At the r2SCAN+U+rVV10 level, Rb2LiTiBr6 (C2/m) shows an average titanium spin moment with its induced spin polarisation included of 1 μ_B.
At the r2SCAN+U level, Ba3CrZr2O9 (C2/m, No. 12) shows an average chromium spin moment with its induced spin polarisation included of 2 μ_B.
At the r2SCAN meta-GGA level, hexagonal Gd(OH)3 shows an average gadolinium spin moment with its induced spin polarisation included of 7 μ_B.
According to r2SCAN meta-GGA, Na3Cr3SiS8 (R-3m, No. 166) has an average chromium spin moment with its induced spin polarisation included of 3 μ_B.
At the r2SCAN meta-GGA level, Li4CuTaO6 (C2, No. 5) shows an average copper spin moment with its induced spin polarisation included of 2 μ_B.
According to r2SCAN+U, MgMn3CrO8 (Cm) has an average chromium spin moment with its induced spin polarisation included of 3 μ_B.
According to r2SCAN meta-GGA, Ti2Fe2Co2InAl (P-4m2, No. 115) has an average iron spin moment with its induced spin polarisation included of 1.51 μ_B and an average cobalt spin moment with its induced spin polarisation included of 0.69 μ_B.
At the r2SCAN meta-GGA level, CdMnCr4S8 (F-43m, No. 216) shows an average manganese spin moment with its induced spin polarisation included of 5 μ_B and an average chromium spin moment with its induced spin polarisation included of 3 μ_B.